Task: estimate the HSE06 (partly with r²SCAN force constants) + T-matrix and Boltzmann transport result for Ca on C's site in C in Fd-3m (charge -2, no free-carrier scattering, 1e20 defects/cm³) (remark: the same calculation in r2SCAN missed its lab check on dopants that give free carriers; from a small supercell, whose images affect the defect strongly).
Answer: lattice thermal conductivity at 200 K 622 W/(m K), lattice thermal conductivity at 400 K 470 W/(m K) and lattice thermal conductivity at 600 K 423 W/(m K)

Task: estimate the r²SCAN + T-matrix and Boltzmann transport result for Ca on Ga's site in ZnInGaO4 in R3m (ordered model, charge -1, no free-carrier scattering, 1e20 defects/cm³, averaged over directions) (remark: this method missed its lab check on dopants that give free carriers; the defect's scattering is probably a little low; the real, disordered material conducts heat much less well).
Answer: lattice thermal conductivity at 200 K 36.6 W/(m K), lattice thermal conductivity at 400 K 15.8 W/(m K) and lattice thermal conductivity at 600 K 10.2 W/(m K)

Q: What does PBEsol (partly with r²SCAN force constants) + T-matrix and Boltzmann transport give for Cl on N's site in wurtzite GaN in P63mc (charge +2, no free-carrier scattering, 1e20 defects/cm³, averaged over directions) (remark: the same calculation in r2SCAN missed its lab check on dopants that give free carriers; the defect's scattering is probably a little low)?
A: The lattice thermal conductivity at 200 K is 174 W/(m K), the lattice thermal conductivity at 400 K is 88.2 W/(m K) and the lattice thermal conductivity at 600 K is 62.0 W/(m K).

Q: What does r²SCAN + T-matrix and Boltzmann transport give for a substitutional K impurity at the In site in bixbyite In₂O₃ (In(S₆) site, q = -2, without phonon-carrier scattering, n_def = 1e20 cm⁻³) (remark: this method missed its lab check on dopants that give free carriers; the defect's scattering is probably a little low; rough, as an atom is too loosely held to be harmonic)?
A: The lattice thermal conductivity at 200 K is 18.8 W/(m K), the lattice thermal conductivity at 400 K is 8.77 W/(m K) and the lattice thermal conductivity at 600 K is 5.96 W/(m K).

Q: What does r²SCAN + T-matrix and Boltzmann transport give for Ag on In's site in zinc-blende InP in F-43m (charge -2, no free-carrier scattering, 1e20 defects/cm³) (remark: this method missed its lab check on dopants that give free carriers; the defect's scattering is probably a little low; the change in the bonds probably reaches beyond the atoms calculated)?
A: The lattice thermal conductivity at 200 K is 43.6 W/(m K), the lattice thermal conductivity at 400 K is 23.7 W/(m K) and the lattice thermal conductivity at 600 K is 15.9 W/(m K).

Task: estimate the r²SCAN + T-matrix and Boltzmann transport result for a Fe interstitial defect in MgO in Fm3̄m, no. 225 (defect density 1e20 cm-3, +2 charge state, 4 unpaired spins, electron-phonon scattering not included) (remark: this method missed its lab check on dopants that give free carriers; the defect's scattering is probably a little low; leaves out scattering by the defect's spin or reorientation; rough, as an atom is too loosely held to be harmonic).
Answer: lattice thermal conductivity at 200 K 39.6 W/(m K), lattice thermal conductivity at 400 K 25.2 W/(m K) and lattice thermal conductivity at 600 K 18.0 W/(m K)

Q: What does PBEsol (partly with r²SCAN force constants) + T-matrix and Boltzmann transport give for V_N in β-N₄Si₃ (6h position of the nitrogen sublattice, defect charge +1, 1×10^20 defects per cm³, scattering by free carriers omitted, mean over crystal directions) (remark: the same calculation in r2SCAN missed its lab check on dopants that give free carriers; the defect's scattering is probably a little low; this method makes the pure crystal's conductivity far too high; a lower structure may have been missed; this charge state may not be the stable one)?
A: The lattice thermal conductivity at 200 K is 94.2 W/(m K), the lattice thermal conductivity at 400 K is 56.2 W/(m K) and the lattice thermal conductivity at 600 K is 40.7 W/(m K).

Task: estimate the PBEsol (partly with r²SCAN force constants) + T-matrix and Boltzmann transport result for a substitutional As impurity at the B site in c-BP (+2 charge state, 1 × 10²⁰ defects per cm³, excluding phonon scattering by free carriers) (remark: the same calculation in r2SCAN missed its lab check on dopants that give free carriers; from a small supercell, whose images affect the defect strongly).
Answer: lattice thermal conductivity at 200 K 268 W/(m K), lattice thermal conductivity at 400 K 129 W/(m K) and lattice thermal conductivity at 600 K 90.8 W/(m K)

Task: estimate the r²SCAN + T-matrix and Boltzmann transport result for B on C's site in 3C-SiC in F-43m (charge -1, no free-carrier scattering, 1e20 defects/cm³) (remark: this method missed its lab check on dopants that give free carriers; the defect's scattering is probably a little low; the change in the bonds probably reaches beyond the atoms calculated).
Answer: lattice thermal conductivity at 200 K 823 W/(m K), lattice thermal conductivity at 400 K 315 W/(m K) and lattice thermal conductivity at 600 K 195 W/(m K)

Q: What does HSE06 (partly with r²SCAN force constants) + T-matrix and Boltzmann transport give for an As interstitial defect in diamond-cubic Ge (-1 charge state, 1 × 10²⁰ defects per cm³, excluding phonon scattering by free carriers) (remark: the same calculation in r2SCAN missed its lab check on dopants that give free carriers; from a small supercell, whose images affect the defect strongly)?
A: The lattice thermal conductivity at 200 K is 43.3 W/(m K), the lattice thermal conductivity at 400 K is 25.6 W/(m K) and the lattice thermal conductivity at 600 K is 18.7 W/(m K).

Q: What does r²SCAN + T-matrix and Boltzmann transport give for a H interstitial defect in wurtzite OZn in P6₃mc, no. 186 (defect charge +1, conc. 1E20 cm-3, w/o free-carrier scattering, directional avg.) (remark: this method missed its lab check on dopants that give free carriers; the defect's scattering is probably a little low; rough, as an atom is too loosely held to be harmonic)?
A: The lattice thermal conductivity at 200 K is 40.4 W/(m K), the lattice thermal conductivity at 400 K is 21.7 W/(m K) and the lattice thermal conductivity at 600 K is 14.6 W/(m K).

Task: estimate the HSE06 (partly with r²SCAN force constants) + T-matrix and Boltzmann transport result for a substitutional Co impurity at the Al site in zinc-blende AlAs (defect density 1e20 cm-3, -1 charge state, 3 unpaired spins, electron-phonon scattering not included) (remark: the same calculation in r2SCAN missed its lab check on dopants that give free carriers; the defect's scattering is probably a little low; leaves out scattering by the defect's spin or reorientation).
Answer: lattice thermal conductivity at 200 K 82.8 W/(m K), lattice thermal conductivity at 400 K 44.8 W/(m K) and lattice thermal conductivity at 600 K 30.4 W/(m K)

Task: estimate the HSE06 (partly with r²SCAN force constants) + T-matrix and Boltzmann transport result for a substitutional Si impurity at the P site in zinc-blende GaP in F4̄3m, no. 216 (-1 charge state, 1 × 10²⁰ defects per cm³, excluding phonon scattering by free carriers) (remark: the same calculation in r2SCAN missed its lab check on dopants that give free carriers; the defect's scattering is probably a little low).
Answer: lattice thermal conductivity at 200 K 153 W/(m K), lattice thermal conductivity at 400 K 70.0 W/(m K) and lattice thermal conductivity at 600 K 43.6 W/(m K)

Q: What does HSE06 (partly with r²SCAN force constants) + T-matrix and Boltzmann transport give for a Cu interstitial defect in diamond cubic Si (+1 charge state, 1 × 10²⁰ defects per cm³, excluding phonon scattering by free carriers) (remark: the same calculation in r2SCAN missed its lab check on dopants that give free carriers)?
A: The lattice thermal conductivity at 200 K is 122 W/(m K), the lattice thermal conductivity at 400 K is 68.0 W/(m K) and the lattice thermal conductivity at 600 K is 47.9 W/(m K).

Task: estimate the r²SCAN + T-matrix and Boltzmann transport result for a substitutional Mn impurity at the Al site in 2H-AlN (isotropic average, defect density 1e20 cm-3, +2 charge state, 2 unpaired spins, electron-phonon scattering not included) (remark: this method missed its lab check on dopants that give free carriers; the defect's scattering is probably a little low; leaves out scattering by the defect's spin or reorientation).
Answer: lattice thermal conductivity at 200 K 315 W/(m K), lattice thermal conductivity at 400 K 142 W/(m K) and lattice thermal conductivity at 600 K 95.9 W/(m K)

Q: What does r²SCAN + T-matrix and Boltzmann transport give for a F interstitial defect in cubic BN (+1 charge state, 1 × 10²⁰ defects per cm³, excluding phonon scattering by free carriers) (remark: this method missed its lab check on dopants that give free carriers; the defect's scattering is probably a little low)?
A: The lattice thermal conductivity at 200 K is 781 W/(m K), the lattice thermal conductivity at 400 K is 361 W/(m K) and the lattice thermal conductivity at 600 K is 285 W/(m K).

Q: What does HSE06 (partly with r²SCAN force constants) + T-matrix and Boltzmann transport give for a substitutional Mn impurity at the Al site in α-Al₂O₃ in R3̄c, no. 167 (isotropic average, defect density 1e20 cm-3, +1 charge state, 3 unpaired spins, electron-phonon scattering not included) (remark: the same calculation in r2SCAN missed its lab check on dopants that give free carriers; the defect's scattering is probably a little low; leaves out scattering by the defect's spin or reorientation)?
A: The lattice thermal conductivity at 200 K is 63.1 W/(m K), the lattice thermal conductivity at 400 K is 24.2 W/(m K) and the lattice thermal conductivity at 600 K is 15.7 W/(m K).

Q: What does PBEsol (partly with r²SCAN force constants) + T-matrix and Boltzmann transport give for Se on Ge's site in zinc-blende GeSi in F-43m (ordered model, charge +1, 1 unpaired electron, no free-carrier scattering, 1e20 defects/cm³) (remark: the same calculation in r2SCAN missed its lab check on dopants that give free carriers; leaves out scattering by the defect's spin or reorientation; from a small supercell, whose images affect the defect strongly; the real, disordered material conducts heat much less well)?
A: The lattice thermal conductivity at 200 K is 64.4 W/(m K), the lattice thermal conductivity at 400 K is 37.9 W/(m K) and the lattice thermal conductivity at 600 K is 27.6 W/(m K).

Task: estimate the r²SCAN + T-matrix and Boltzmann transport result for a substitutional Si impurity at the Al site in zinc-blende AlSb (+1 charge state, 1 × 10²⁰ defects per cm³, excluding phonon scattering by free carriers) (remark: this method missed its lab check on dopants that give free carriers; the defect's scattering is probably a little low).
Answer: lattice thermal conductivity at 200 K 71.5 W/(m K), lattice thermal conductivity at 400 K 35.5 W/(m K) and lattice thermal conductivity at 600 K 22.5 W/(m K)

Q: What does PBEsol (partly with r²SCAN force constants) + T-matrix and Boltzmann transport give for a F interstitial defect in c-AsB (-1 charge state, 1 × 10²⁰ defects per cm³, excluding phonon scattering by free carriers) (remark: the same calculation in r2SCAN missed its lab check on dopants that give free carriers)?
A: The lattice thermal conductivity at 200 K is 349 W/(m K), the lattice thermal conductivity at 400 K is 223 W/(m K) and the lattice thermal conductivity at 600 K is 166 W/(m K).

Task: estimate the PBEsol (partly with r²SCAN force constants) + T-matrix and Boltzmann transport result for a substitutional In impurity at the Sn site in rutile O₂Sn in P4₂/mnm, no. 136 (defect charge -1, conc. 1E20 cm-3, w/o free-carrier scattering, directional avg.) (remark: the same calculation in r2SCAN missed its lab check on dopants that give free carriers; the defect's scattering is probably a little low).
Answer: lattice thermal conductivity at 200 K 58.6 W/(m K), lattice thermal conductivity at 400 K 25.8 W/(m K) and lattice thermal conductivity at 600 K 16.4 W/(m K)

Q: What does HSE06 (partly with r²SCAN force constants) + T-matrix and Boltzmann transport give for a substitutional F impurity at the As site in zinc-blende AsGa in F4̄3m, no. 216 (q = 0, F displaced into an interstitial–vacancy-like geometry, n_def = 1 × 10²⁰ cm⁻³) (remark: the same calculation in r2SCAN missed its lab check)?
A: The lattice thermal conductivity at 200 K is 27.3 W/(m K), the lattice thermal conductivity at 400 K is 16.8 W/(m K) and the lattice thermal conductivity at 600 K is 12.4 W/(m K).

Q: What does HSE06 (partly with r²SCAN force constants) + T-matrix and Boltzmann transport give for Y on Ga's site in β-Ga2O3 in C2/m (octahedral Ga site, neutral, 1e20 defects/cm³, averaged over directions) (remark: the same calculation in r2SCAN missed its lab check)?
A: The lattice thermal conductivity at 200 K is 21.6 W/(m K), the lattice thermal conductivity at 400 K is 10.4 W/(m K) and the lattice thermal conductivity at 600 K is 6.99 W/(m K).

Task: estimate the PBEsol (partly with r²SCAN force constants) + T-matrix and Boltzmann transport result for F on As's site in zinc-blende InAs in F-43m (charge +2, F relaxed off the site, no free-carrier scattering, 1e20 defects/cm³) (remark: the same calculation in r2SCAN missed its lab check on dopants that give free carriers; the defect's scattering is probably a little low; the host's gap nearly or wholly closes in this functional; rough, as a distortion around the defect is nearly unstable).
Answer: lattice thermal conductivity at 200 K 9.52 W/(m K), lattice thermal conductivity at 400 K 5.75 W/(m K) and lattice thermal conductivity at 600 K 4.15 W/(m K)